Calculated properties

gaseous HfCp2F (name: bis(cyclopentadienyl)fluorohafnium) was studied in B2GP-PLYP-D3(BJ)//ωB97X-D3(BJ) (remark: not checked against measurements), where its first vertical ionization energy equals 5.81 eV, its adiabatic ionization energy equals 5.78 eV, its electron affinity E(optimized neutral) − E(optimized anion) equals 0.24 eV and its anion vertical detachment energy equals 0.32 eV.
Within HSE06 on r2SCAN geometries, amorphous Al2O3 with one added Pb atom (defect charge +1, E_F at mid-gap, mean over cells (lowest-energy site in each)) (remark: not checked against measurements; a learned potential made the glass; the glass settled further in some cells) is found to have a solution energy referenced to the isolated Pb atom of -0.13 eV.
Migration of the chlorine interstitial in AlSc (space group Pm-3m, no. 221) was studied in r2SCAN+rVV10 on rescaled r2SCAN geometries (remark: not checked against measurements), where its 3D migration energy barrier E_m without zero-point correction equals 1.45 eV and its migration energy E_m for three-dimensional diffusion including r2SCAN ZPE equals 1.43 eV.
Within r2SCAN+rVV10, a rearranged form of amorphous InGaZnO4 with OH, after adsorbing 3.4 HCl per nm² (1.16 nm² cell) (remark: a rebuilt layer, which a real surface needn't reach; from a provisional projection; one patch of a glass that a learned potential made) is found to have a mean ICOHP of the intact In–O back bonds before modification, for surface In bonded to 1 Cl of the added atoms of -3.54 eV and a mean ICOHP of the intact In–O back bonds after modification, for surface In bonded to 1 added Cl of -3.23 eV.
Within HISS, interstitial rhodium in 4H-SiC (space group P63mc, no. 186) (total spin moment of 2 μB in the +1 charge state and 1 μB in the 0 charge state, with a metastable structure in the +1 charge state) (remark: other motions may carry the capture; such barriers missed their lab check, and real ones can be far lower) is found to have a ΔE_b for e⁻ capture (Marcus), initial charge state +1 of 1.28 eV.
Ta solute at the (11-24)[1-100] STGB in hcp Ru (Ru-site substitution, solute areal density 3.1 nm⁻²) was studied in PBEsol + Landauer transport (remark: the same calculation in r2SCAN missed its lab check on pure metals' clean boundaries; may not be converged), where its excess specific resistance relative to the clean boundary equals -0.019 fΩ m², its specific resistance (resistance × area) equals 0.722 fΩ m², its mean reflection coefficient for electrons equals 55.9 % and its Landauer conductance per unit cross-sectional area equals 0.7733 ×10¹⁵ S/m².
Si on W's site at the top of the slip by 1/2[1-11] on (110) in W (space group Im-3m) was studied in PBEsol on r2SCAN geometries (remark: not checked against measurements), where its ΔE_seg (site adjacent to the fault plane, nearest position, negative = segregation favored) equals -0.801 eV.
The reaction HfCp(NMe2)3 → C11H22HfN3* + H* (by C-H scission; HfCp(NMe2)3 = (cyclopentadienyl)tris(dimethylamido)hafnium) at a full inhibitor layer of benzotriazole (bound by benzotriazole → C6H4N3* + ½ H2; 4.7 per nm²), less one molecule per cell, on clean (111) facet of Cu (cell footprint 1.48 nm²) was studied in r2SCAN+rVV10 (remark: the inhibitors move aside, over an unknown barrier), where its reacting C-H distance at the transition state equals 1.75 Å, its reacting H-Cu distance at the transition state equals 1.76 Å and its reacting C-Cu distance at the transition state equals 3.33 Å.
Within PBE0-D3(BJ)/SMD//B3LYP-D4, the aqueous cleavage of the Ge-H bond of Ge(OH)3-H by water (3 further explicit waters, in pure water, associative path) (remark: this method missed its lab check; ωB97M-V's barriers for Ge and SiGe are far above those from measured etch rates) is found to have a Gibbs energy of activation at 25 °C taken as the largest increase from the reactants or any preceding minimum of 133.6 kJ mol⁻¹ and a per-bond log10 TST rate (rate in s⁻¹) in water alone at T = 25 °C of -10.6.
Within PBE0-D3(BJ)//ωB97X-D3(BJ), I⁺ fragment ion production via e⁻ + SiBrI2 → SiBrI + I⁺ + 2e⁻ in the gas phase (remark: not checked against measurements) is found to have a thermochemical reaction threshold ΔE(0 K) of 12.08 eV.
the Ne + Ag system (two neutral atoms in free space) (putative electronic ground state) was studied in scalar-relativistic r2SCAN, where its E(HOMO) at a distance of 1.1 Å equals -2.01 eV, its E(HOMO) at a distance of 1.2 Å equals -2.68 eV, its E(HOMO) at a distance of 1.3 Å equals -3.19 eV, its E(HOMO) at a distance of 1.4 Å equals -3.51 eV, its E(HOMO) at a distance of 1.5 Å equals -3.73 eV and its E(HOMO) at a distance of 1.6 Å equals -3.89 eV.
Within hybrid DFT (HSE06), O interstitial near the amorphous HfO2/amorphous In3GaZn2O8 interface (1.8 Å into the amorphous In3GaZn2O8 from interface 1, bonded to 1 Hf + 1 O at charge +2, bonded to 1 Hf + 2 Zn at charge -2) (remark: one site in one model; a metastable level; the glass itself may hold the carrier; its depth differs with its charge; this method missed its lab check) is found to have a +2/+1 trap level above the valence band edge of amorphous In3GaZn2O8 of 0.55 eV, a trap level (+2/+1) below E_C of a-In3GaZn2O8 of 1.71 eV, a +2/+1 trap level above the valence band edge of amorphous HfO2 of 0.89 eV, a trap level (+2/+1) below E_C of a-HfO2 of 4.66 eV, a +1/0 trap level above the valence band edge of amorphous In3GaZn2O8 of 0.49 eV and a trap level (+1/0) below E_C of a-In3GaZn2O8 of 1.77 eV.
the Rb + Cd system (two neutral atoms in free space) (positive sign corresponds to δ+ on Cd, lowest electronic state obtained) was studied in scalar-relativistic r2SCAN, where its dipole moment with the atoms 0.3 Å apart equals -0.14 D, its dipole moment with the atoms 0.35 Å apart equals -2.22 D, its dipole moment with the atoms 0.4 Å apart equals -0.76 D, its dipole moment with the atoms 0.45 Å apart equals 1.81 D, its dipole moment with the atoms 0.5 Å apart equals -1.78 D and its dipole moment with the atoms 0.6 Å apart equals -4.13 D.
C2H4 on TiN(111) covered by a full layer of O at the positions the next N atoms would take (associative (non-dissociative) adsorption at 1.08 nm⁻²) was studied in r2SCAN+rVV10 (remark: an idealized termination), where its adsorption-induced deformation energy of the surface equals 0.00 eV, its ΔE_def of the adsorbate equals 0.00 eV, its adsorbate-surface interaction energy E_int at the adsorbed geometry equals -0.22 eV, its nonlocal vdW term of the adsorption energy equals -0.16 eV, its change in zero-point energy upon adsorption equals 0.02 eV and its largest harmonic wavenumber of the adsorbed species equals 3219 cm-1.
gaseous RuCl2 (name: ruthenium dichloride) was studied in ωB97M-V without VV10//ωB97X-D3(BJ) (remark: not checked against measurements), where its isotropic static electronic polarizability equals 9.79 Å^3.
the gas-phase dissociative ionization e⁻ + PH2F → PHF + H⁺ + 2 e⁻ was studied in r2SCAN-D4//ωB97X-D3(BJ) (remark: not checked against measurements), where its thermochemical reaction threshold ΔE(0 K) equals 16.78 eV.
Within ωB97M-V//ωB97X-D3(BJ), gaseous SnH(CF3) (name: hydrido(trifluoromethyl)tin) is found to have a ground-state 2S + 1 value of 1.
Within HSE06 on r2SCAN+rVV10 geometries, the rutile modification of TiO2 ((100) film strained 25% of the way to the lattice of MoO2, space group Pnnm) (remark: not checked against measurements) is found to have a calculated band gap E_g of 3.44 eV.
gaseous SiF4(PMe3) (name: tetrafluoro(trimethylphosphine)silicon) was studied in r2SCAN-D4//ωB97X-D3(BJ) (remark: not checked against measurements; the ion is at best metastable; a dipole-bound anion wouldn't show in this basis), where its adiabatic electron affinity (AEA) with the anion as a loose complex of fragments equals -0.20 eV.
Within hybrid DFT (HSE06), monoclinic (P21/c) HfO2 with Al on 6.25% of the cation sites, Ti on 3.12% of the cation sites and compensating vacancies on 1.56% of the O sites (stress-free, one quasi-random Hf29Al2TiO63 cell) is found to have a direction-averaged clamped-strain static permittivity of 17.7, a smallest principal component of the clamped static dielectric tensor of 14.9, an intermediate principal low-frequency dielectric constant at constant strain, ionic plus electronic of 18.1 and a maximum principal value of the clamped static dielectric tensor (constant strain) of 20.1.
the Si–N scission reaction between F⁻ and a water-solvated silicon nitride cluster (SiF3-NH2) (microsolvated by 3 extra waters, 1 mol/L etchant, associative route) was studied in PBE0-D3(BJ)/SMD//B3LYP-D4 (remark: this method missed its lab check; in ωB97M-V/SMD it lies below a neighboring minimum, so is no barrier from that side), where its G(TS3, 2 H transfers) − ΣG(isolated reactants) at 25 °C equals 10.0 kJ mol⁻¹.
atomic N on the Si-terminated C54-TiSi2(111) surface (axes a < b < c, 1.5 N atoms/nm², most stable site) was studied in rev-vdW-DF2 (remark: the clean surface is partly reconstructed), where its largest shift in a host atom's position equals 0.53 Å and its host deformation energy equals 0.40 eV.
the reaction [Sn(NH3)(H2O)5]²⁺ ⇌ [Sn(NH3)(OH)(H2O)3]⁺ + H2O + H⁺ in aqueous solution was studied in ωB97M-V/C-PCM//B3LYP-D4 with no outer waters and a literature proton hydration energy (remark: the same calculation in ωB97M-V/SMD missed its lab check), where its pK_a at 25 °C equals -2.9.
Within RPBE//r2SCAN+rVV10, the reaction aniline → C6H6N* + H* (by C-H scission, with the H going to the surface's O) on 0.50 ML O/Mo(110) in the (2×1) phase (3-fold hollow sites) (cell footprint 1.12 nm²) (remark: not checked against measurements) is found to have an energy change of reaction from isolated reactants to adsorbed products of 1.13 eV.